Simulation summary

Σ27 (115)[1-10] symmetric tilt grain boundary in bcc Ta by RPBE (remark: not checked against measurements; may depend on the cell's size) → work of separation, W_sep 3.70 J/m^2